## cleavage of the Sn–O bond of the tin silicate cluster model Sn(OH)<sub>3</sub>-OSi(OH)<sub>3</sub> by OH⁻ in water, hydrolysis in 1 M etchant with 3 extra explicit solvent waters
ωB97M-V/C-PCM//B3LYP-D4 results
remark: this method missed its lab check; no saddle was found, so a constrained structure stands in for it; includes the metal's uptake of water; the metal may hold too few waters; forms with a further bridge, which can be much lower, were left out
Gibbs energy of activation Δ‡G from separated reactants (tin–oxygen bond cleavage, T = 25 °C): -80.1 kJ/mol

## aqueous cleavage of the Sn-O bond of Sn(OH)3-OSi(OH)3 (a cluster model of a silicate of Sn) by water, hydrolysis in pure water, 3 additional explicit water molecules
ωB97M-V/C-PCM//B3LYP-D4 results
remark: this method missed its lab check; no saddle was found, so a constrained structure stands in for it; includes the metal's uptake of water; the metal may hold too few waters; forms with a further bridge, which can be much lower, were left out
Gibbs energy of activation Δ‡G from separated reactants (tin–oxygen bond cleavage, T = 25 °C): 0.7 kJ/mol

## oxidative attack of H<sub>2</sub>O<sub>2</sub> on the Si–Si bond of Si(SiH<sub>3</sub>)<sub>2</sub>(OH)–SiH<sub>3</sub> (a cluster representing silicon) in water, no further explicit waters, etchant at 1 mol/L, one-step oxidation
r²SCAN-D4/SMD//B3LYP-D4 results
remark: this method missed its lab check; a closed shell was kept, though an open one is lower
Gibbs energy of the transition state relative to the separated reactants (2 Si-O bonds form, Si-Si breaks, O-O breaks and H transfer, 25 °C): 82.2 kJ/mol

## reaction in which aqueous acid, as H<sub>3</sub>O⁺, hydrolyzes the Hf–N bond of a Hf(OH)<sub>3</sub>-NHHf(OH)<sub>3</sub> cluster mimicking an oxidized hafnium nitride surface, hydrolysis in 1 M etchant with 3 extra explicit solvent waters
ωB97M-V/C-PCM//B3LYP-D4 results
remark: this method missed its lab check; no saddle was found, so a constrained structure stands in for it; includes the metal's uptake of water; the metal may hold too few waters; forms with a further bridge, which can be much lower, were left out
Gibbs energy of activation Δ‡G from separated reactants (hafnium–nitrogen bond cleavage, T = 25 °C): -138.4 kJ/mol

## aqueous cleavage of the Sn-O bond of Sn(CH3)(OH)2-OSn(OH)2CH3 (a cluster model of a tin-oxo resist) by water (helped by NH3), hydrolysis in 1 M etchant with 3 extra explicit solvent waters
LC-ωPBE-D3(BJ)/SMD//B3LYP-D4 results
remark: this method missed its lab check; no saddle was found, so a constrained structure stands in for it; includes the metal's uptake of water; the metal may hold too few waters; forms with a further bridge, which can be much lower, were left out
Gibbs energy of activation Δ‡G from separated reactants (tin–oxygen bond cleavage, T = 25 °C): 4.2 kJ/mol

## the aqueous cleavage of the Zr-N bond of Zr(OH)3-NHZr(OH)3 (a cluster model of the oxidised surface of a nitride of Zr) by water, 3 further explicit waters, in pure water, hydrolysis
ωB97M-V/C-PCM//B3LYP-D4 results
remark: this method missed its lab check; no saddle was found, so a constrained structure stands in for it; includes the metal's uptake of water; the metal may hold too few waters; forms with a further bridge, which can be much lower, were left out
Gibbs energy of activation Δ‡G from separated reactants (zirconium–nitrogen bond cleavage, T = 25 °C): -137.7 kJ/mol

## oxidation of the Si-H bond in the SiGe cluster model Si(GeH<sub>3</sub>)<sub>3</sub>-H by aqueous peracetic acid, 3 additional explicit water molecules, 1 M etchant, single-step oxidation
ωB97M-V/SMD//B3LYP-D4 results
remark: this method missed its lab check; probably too high, as this functional overestimates saddles with a long O-O bond
Gibbs energy of the transition state relative to the separated reactants (Si-O forms, H-O forms, Si-H breaks, O-O breaks and H transfer, 25 °C): 141.2 kJ/mol

## GeH<sub>2</sub>(GeH<sub>3</sub>)-GeH<sub>3</sub> + CH3COOOH reaction (aqueous Ge-Ge oxidation, cluster model of Ge), 3 additional explicit water molecules, 1 M etchant, single-step oxidation
ωB97M-V/SMD//B3LYP-D4 results
remark: this method missed its lab check; probably too high, as this functional overestimates saddles with a long O-O bond
Gibbs energy of the transition state relative to the separated reactants (2 Ge-O bonds form, Ge-Ge breaks and O-O breaks, 25 °C): 156.9 kJ/mol

## F⁻-induced scission of the Si-Cl bond of the halogen-etched Si model cluster Si(SiH<sub>3</sub>)<sub>3</sub>-Cl in water, no further explicit waters, etchant at 1 mol/L, direct path with no adduct
LC-ωPBE-D3(BJ)/SMD//B3LYP-D4 results
remark: this method missed its lab check; no saddle was found, so a constrained structure stands in for it; with so few waters the separated reactants lie too high, so the etchant seems too reactive
ΔG(separated reactants → TS, 25 °C) for concerted Si–F formation and Si–Cl cleavage: 25.2 kJ/mol

## the aqueous oxidation of the Si-Si bond of Si(OH)3-SiH3 (a cluster model of silicon) by Br2, 3 further explicit waters, etchant at 1 mol/L, one-step oxidation
PBE0-D3(BJ)/SMD//B3LYP-D4 results
remark: this method missed its lab check
Gibbs energy of the transition state relative to the separated reactants (2 Si-Br bonds form, Si-Si breaks and Br-Br breaks, 25 °C): 54.9 kJ/mol
Gibbs free energy of the product complex relative to the separated reactants at 25 °C: -331.7 kJ/mol

## aqueous cleavage of the Ga-O bond of Ga(OH)2(H2O)-OSi(OH)3 (a cluster model of a silicate of Ga) by water, hydrolysis in pure water, 3 additional explicit water molecules
r²SCAN-D4/SMD//B3LYP-D4 results
remark: this method missed its lab check; no saddle was found, so a constrained structure stands in for it; includes the metal's uptake of water; the metal may hold too few waters; forms with a further bridge, which can be much lower, were left out
Gibbs energy of activation Δ‡G from separated reactants (gallium–oxygen bond cleavage, T = 25 °C): 5.3 kJ/mol

## HF-induced rupture of the Si–Si bond in the model silicon cluster SiH<sub>2</sub>(SiH<sub>3</sub>)-SiH<sub>3</sub> in water with HCl present, direct reaction with 1 M pre-associated etchant without forming an adduct, 3 extra explicit solvent waters
LC-ωPBE-D3(BJ)/SMD//B3LYP-D4 results
remark: this method missed its lab check
G(TS) − G(separated reactants) at 25 °C for forming Si-F, breaking Si-Si and transferring 3 H: 145.0 kJ/mol
Gibbs free energy of the product complex relative to the separated reactants at 25 °C: -46.0 kJ/mol